4H-SiC, V_Si–As_Si, 4H polytype, charge -1, spin 1, on the quasi-cubic site of Si and the quasi-cubic site of Si, about C1 symmetry, nucleus: C with 3 Si at 1.83 to 1.84 Å, with the most spin / DD-PBE0 on HSE06 geometries / isotropic ¹³C hyperfine coupling a 55.3 MHz / axial ¹³C hyperfine coupling b (A∥ = a + 2b) 28.0 MHz / net spin on the atom (in its Voronoi cell) 0.644 electrons